First-principles data

1. V2Te3 [R-3c], neutral V-on-Te antisite, 30-atom cell, Te-rich: DFT-PBEsol ΔE_f 4.4 eV
2. Ag6AuIn2 [C2/m], V(In) (q = 0), 36-atom supercell, referenced to the pure elements: SevenNet-l3i5 (machine-learned potential) ΔE_f 1.0 eV
3. Y3InO [P63/mmc], neutral In vacancy, 30-atom cell, from the pure elements: TM (remark: doubtful: it includes the strain energy of another functional's geometry) ΔE_f 4.3 eV
4. Al4CaMg [F-43m], Mg(Al) (q = 0), 48-atom supercell, referenced to the pure elements: DFT-r2SCAN (remark: doubtful) ΔE_f 0.2 eV
5. Ca2Pt3Rh [R-3m], H(i) (q = 0), 24-atom supercell, referenced to the pure elements: r²SCAN+SOC (remark: doubtful: it includes the strain energy of another functional's geometry) ΔE_f 0.3 eV
6. As2GaIn4Sb3 [I-4m2], Ga(In) (q = 0) (next to 4 Sb), 30-atom supercell, referenced to the pure elements: DFT-PBEsol ΔE_f -0.1 eV
7. Al3AsSb2 [I-4m2], V(As) (q = 0), 54-atom supercell, referenced to the pure elements: mBEEF (remark: doubtful: it includes the strain energy of another functional's geometry) ΔE_f 4.5 eV
8. Ba3Pt4Zn7 [P-1], Zn(i) (q = 0), 28-atom supercell, referenced to the pure elements: DFT (LDA) (remark: doubtful: it includes the strain energy of another functional's geometry) ΔE_f 0.2 eV
9. Rb2SiAs2 [Ibam], neutral Si interstitial, 30-atom cell, from the pure elements: DFT-HSE06 ΔE_f 2.0 eV
10. Cs4O5At [I4], neutral O interstitial, 30-atom cell, from the pure elements: MS-PBEl (remark: doubtful: it includes the strain energy of another functional's geometry) ΔE_f 1.8 eV
11. half-Heusler NiMnSb [F-43m], neutral Sb-on-Ni antisite, 24-atom cell, from the pure elements: PET-OMat-S (machine-learned potential) ΔE_f 3.7 eV
12. Co5Al [P-62m], neutral Co vacancy (next to 2 Al and 10 Co), 36-atom cell, Al-rich: PET-OMat-S (machine-learned potential) ΔE_f 1.4 eV
13. BaMgS4Si [P2_1/m], V(Mg) (q = 0), 28-atom supercell, referenced to the pure elements: SevenNet-0 (machine-learned potential) ΔE_f 3.4 eV
14. In2NiRh4Zn [P4/mmm], In(Zn) (q = 0), 32-atom supercell, referenced to the pure elements: DFT-PBEsol ΔE_f 0.0 eV
15. PScSeZr [R3m], P(Se) (q = 0), 52-atom supercell, referenced to the pure elements: DFT-HSE06 (remark: doubtful: it includes the strain energy of another functional's geometry) ΔE_f 0.5 eV
16. N4Sc3Ti [Cmmm], V(N) (q = 0) (next to 4 Sc and 2 Ti), 32-atom supercell, referenced to the pure elements: DFT-PBEsol ΔE_f 3.7 eV
17. ordered AlP0.8Sb0.2 [Cm], V(P) (q = 0) (site 3 of 4), 30-atom supercell, referenced to the pure elements: MACE-MPA-0 (machine-learned potential) ΔE_f 3.6 eV
18. Al2Cu2Pd2TiZr [P-4m2], Cu(Ti) (q = 0), 32-atom supercell, referenced to the pure elements: DFT-HSE06 (remark: doubtful: it includes the strain energy of another functional's geometry) ΔE_f 1.6 eV
19. ordered Sn0.0625Si0.9375 [P3m1], V(Si) (q = 0) (site 2 of 15), in the tin-rich limit, using a cell of 64 atoms: MS-PBEl (remark: doubtful: it includes the strain energy of another functional's geometry) ΔE_f 0.8 eV
20. AlNi2V [P4/mmm], neutral vanadium-on-Ni antisite, 32-atom supercell, referenced to the pure elements: OFR2 (remark: doubtful: it includes the strain energy of another functional's geometry) ΔE_f 0.8 eV
21. MoNb2Se8W [P-6m2], F(i) (q = 0), 36-atom supercell, referenced to the pure elements: r²SCAN+D3(BJ) ΔE_f -1.1 eV
22. In3Sc10Te3 [P-62m], Sc(In) (q = 0), 32-atom supercell, referenced to the pure elements: DFT-HSE06 (remark: doubtful: it includes the strain energy of another functional's geometry) ΔE_f 2.4 eV
23. TiRuNiAl [F-43m], neutral Ti-on-Ni antisite, 32-atom cell, from the pure elements: DFT-HSE06 (remark: doubtful: it includes the strain energy of another functional's geometry) ΔE_f 0.6 eV
24. LaIrAl6 [P4/mmm], neutral Ir vacancy, 32-atom cell, from the pure elements: OFR2 (remark: doubtful: it includes the strain energy of another functional's geometry) ΔE_f 3.6 eV